Computed values

Q: What does GGA-PBE give for ordered Cd0.5Zn0.5S [#115]?
A: The mass per unit volume is 4.376 g/cc, the mean distance to the closest neighbouring atom is 2.421 angstrom, the a-axis lattice constant is 3.997 angstrom, the c lattice constant is 5.747 angstrom and the average distance from the S site to its 4 nearest neighbors is 2.464 angstrom.

Task: estimate the TPSS result for Hg3Pb2SeTe4 [#44] ([001], [100] shear strain component = +2.4%).
Answer: calculated minimum direct energy gap 0.748 eV